Simulation summary

Formula & Space group & System & Method & Remark & Result \\
\hline
CH$_7$N$_7$O$_4$ & Pc & (001) biaxial strain, ε = -3% & HISS & - & calculated bandgap energy 4.13 eV \\
AlCr$_4$CuSe$_8$ & F$\bar{4}$3m & uniaxial ε_[110] = +2%, ε$_⊥$ = 0 & LDA & - & net spin moment 0.85 Bohr magnetons per atom \\
ZrSn$_2$Se$_5$Te & P3m1 & at the lattice parameters of Sn$_2$TiSe$_5$Te & OFR2 & - & calculated bandgap energy 0.00 eV \\
CrPSe$_4$ & C2/m & - & rev-vdW-DF2 & - & formation energy from the elements -0.24 eV/atom \\
AuAgS$_2$ & C2/m & (010) biaxial strain, ε = +1.5% & r2SCAN+D3(BJ) & - & unit-cell parameter a 7.654 Å; cell length b 3.495 Å; unit cell dimension c 6.673 Å; theoretical density 7.484 g/cc; avg. NN distance r$_{NN}$ 2.389 Å; shortest Au–neighbor distance in the first coordination shell 2.372 Å \\
SnSrAg$_2$Se$_4$ & I$\bar{4}$2m & - & PBEsol & - & cell volume per atom 26.0 A^3/atom \\
CrCu2 & Pnma & - & vdW-DF & not the ground state; doubtful: it includes the strain energy of another functional's geometry & formation energy from the elements 0.41 eV/atom \\
YLaO$_3$ & P3m1 & - & r²SCAN & without LO-TO splitting & ω$_{max}$(Γ) 493 cm-1 \\